DFT results

Crystal & Method & TS I···H distance (bond cleavage) [angstrom] & Forming H-O bond distance at the TS [angstrom] & Magnitude of the TS imaginary frequency with the slab atoms held fixed [1/cm] & q$_{ads}$(TS), net Bader charge [e] & Zero-point energy correction to the forward activation energy [eV] \\
\hline
reaction HI* + O* → OH* + I* on Rh(111) & rev-vdW-DF2 & 1.71 & 1.87 & 205 & -0.53 & -0.03 \\